When In2AgSrGe (space group I4mm, #107) is calculated with PET-MAD-S 1.6 (machine-learned potential), the shear modulus (Hill average) is 23.92 GPa, the Young's modulus (Hill average) is 62.45 GPa, the elastic constant C11 is 78.59 GPa, the elastic constant C12 is 37.13 GPa, the elastic constant C13 is 38.99 GPa and the elastic constant C33 is 95.83 GPa. We ran PET-MAD-S 1.6 (machine-learned potential) on Zn3Cu2 (space group R-3m, #166) and found that its shear modulus (Hill average) is 33.19 GPa, its Young's modulus (Hill average) is 90.51 GPa, its elastic constant C11 is 205.8 GPa, its elastic constant C12 is 79.15 GPa, its elastic constant C13 is 48.31 GPa and its elastic constant C33 is 230.7 GPa. We ran Stillinger-Weber (force field) on Zn3SeTe2 (space group P3m1) and found that its shear modulus (Hill average) is 28.26 GPa, its Young's modulus (Hill average) is 74.65 GPa, its elastic constant C11 is 114.4 GPa, its elastic constant C12 is 54.13 GPa, its elastic constant C13 is 45.31 GPa and its elastic constant C33 is 107.5 GPa. We ran DFT-PBEsol on V5TaC3 (space group R3, #146) and found that its shear modulus (Hill average) is 117.8 GPa, its Young's modulus (Hill average) is 303.2 GPa, its elastic constant C11 is 465.0 GPa, its elastic constant C12 is 140.2 GPa, its elastic constant C13 is 116.0 GPa and its elastic constant C33 is 465.1 GPa. When In2AlP2As (space group Cm) is calculated with PET-OMat-S (machine-learned potential), the shear modulus (Hill average) is 33.31 GPa, the Young's modulus (Hill average) is 84.67 GPa, the Poisson's ratio (Hill average) is 0.271, the Vickers hardness (empirical estimate) is 5.030 GPa, the longitudinal speed of sound in a polycrystal is 4.961 km/s and the transverse speed of sound in a polycrystal is 2.781 km/s. We ran PET-OMat-S (machine-learned potential) on NiYSi (space group P4/nmm, #129) and found that its shear modulus (Hill average) is 51.55 GPa, its Young's modulus (Hill average) is 131.5 GPa, its elastic constant C11 is 170.5 GPa, its elastic constant C12 is 43.09 GPa, its elastic constant C13 is 76.80 GPa and its elastic constant C33 is 145.3 GPa. We ran PET-OMAD-S (machine-learned potential) on ordered W0.5Mo0.5Pt (space group Pmm2, #25) and found that its shear modulus (Hill average) is 143.7 GPa, its Young's modulus (Hill average) is 371.5 GPa, its Poisson's ratio (Hill average) is 0.292, its longitudinal speed of sound in a polycrystal is 5.133 km/s, its transverse speed of sound in a polycrystal is 2.780 km/s and its elastic Debye temperature is 374.9 K. We ran DFT-PBEsol on Tl2SBr6 (space group Fm-3m, #225) and found that its shear modulus (Hill average) is 9.62 GPa, its Young's modulus (Hill average) is 25.07 GPa, its elastic constant C11 is 29.83 GPa, its elastic constant C12 is 16.92 GPa, its elastic constant C44 is 12.57 GPa and its highest zone-centre vibration of the computed cell is 303.2 cm⁻¹. We ran DFT-PBEsol on Nb2MgO6 (space group P2_1/c, #14) and found that its shear modulus (Hill average) is 61.75 GPa, its Young's modulus (Hill average) is 156.6 GPa, its energy relative to the Pbcn structure is 75.00 meV/atom, its Poisson's ratio (Hill average) is 0.268 and its longitudinal speed of sound in a polycrystal is 6.404 km/s. When Al2In3NSb4 (space group R3m, #160) is calculated with PET-OMAD-S (machine-learned potential), the shear modulus (Hill average) is 15.29 GPa, the Young's modulus (Hill average) is 41.61 GPa, the elastic constant C11 is 66.19 GPa, the elastic constant C12 is 42.11 GPa, the elastic constant C13 is 33.98 GPa and the elastic constant C33 is 99.45 GPa. We ran PET-OMat-S (machine-learned potential) on InCuY2 (space group Fm-3m, #225) and found that its shear modulus (Hill average) is 26.56 GPa, its Young's modulus (Hill average) is 69.76 GPa, its elastic constant C11 is 85.02 GPa, its elastic constant C12 is 50.83 GPa, its elastic constant C44 is 35.69 GPa and its Poisson's ratio (Hill average) is 0.313. When BaHCl2 (space group P2/m, #10) is calculated with PET-OMat-S (machine-learned potential), the shear modulus (Hill average) is 9.89 GPa, the Young's modulus (Hill average) is 26.56 GPa, the highest zone-centre vibration of the computed cell is 4274 cm⁻¹, the Poisson's ratio (Hill average) is 0.343, the longitudinal speed of sound in a polycrystal is 3.505 km/s and the transverse speed of sound in a polycrystal is 1.715 km/s. We ran PET-OMat-S (machine-learned potential) on Mo3Ta2 (space group R-3m, #166) and found that its shear modulus (Hill average) is 88.58 GPa, its Young's modulus (Hill average) is 235.6 GPa, its elastic constant C11 is 344.3 GPa, its elastic constant C12 is 168.5 GPa, its elastic constant C13 is 183.0 GPa and its elastic constant C33 is 316.0 GPa. When Zn3Cd2SSe4 (space group R3m, #160) is calculated with PET-OMat-S+D3(BJ) (machine-learned potential), the shear modulus (Hill average) is 21.23 GPa, the Young's modulus (Hill average) is 56.79 GPa, the elastic constant C11 is 90.62 GPa, the elastic constant C12 is 42.31 GPa, the elastic constant C13 is 38.46 GPa and the elastic constant C33 is 105.1 GPa. When chalcopyrite GaCuS2 is calculated with DFT-PBEsol, the shear modulus (Hill average) is 38.01 GPa, the Young's modulus (Hill average) is 99.58 GPa, the elastic constant C11 is 118.3 GPa, the elastic constant C12 is 71.31 GPa, the elastic constant C13 is 72.05 GPa and the elastic constant C33 is 119.4 GPa. We ran PET-OMat-S (machine-learned potential) on Ni8VNb3 (space group Immm, #71) and found that its shear modulus (Hill average) is 53.18 GPa, its Young's modulus (Hill average) is 146.2 GPa, its highest zone-centre vibration of the computed cell is 256.9 cm⁻¹, its Poisson's ratio (Hill average) is 0.374, its longitudinal speed of sound in a polycrystal is 5.556 km/s and its transverse speed of sound in a polycrystal is 2.491 km/s.